Calculated properties

Compound, Symmetry, Case, Theory, Remark, Result
BaVF6, R-3m, -, r²SCAN-L, -, magnetic moment 0.12 μ_B/atom
ZrTiS6, #6, -, optB86b-vdW, -, computed bandgap energy 0.60 eV
TaPdGe, #189, -, PET-OMat-S (machine-learned potential), -, cell volume per atom 16.1 Å3/atom
MnIrCoGe, #216, P = 12 GPa, LAK, -, cell volume per atom 12.8 Å3/atom
BaNiO3, P63mc, -1% biaxial strain in the (0001) plane, GGA-PBEsol, -, E(ε) − E(0) 1.815 meV atom⁻¹; half-trace of the in-plane stress tensor (compression negative) -2.290 GPa
SrSiTeO6, #188, -, r2SCAN meta-GGA, -, lowest optical phonon frequency at Γ (imaginary shown as negative) 64.66 cm-1; average ε_∞ 3.135; n_∞ (orientational average) 1.771; birefringence (n_e − n_o) -0.135
V4AuAlC2, #187, -, GGA-PBEsol, without LO-TO splitting, top zone-centre optical mode 728 cm-1
Ca3Ga2As4, C2/c, -, r2SCAN meta-GGA, -, hole effective mass (harmonic mean over directions) 0.240 mₑ; highest zone-center phonon frequency of the computed cell 263.2 cm-1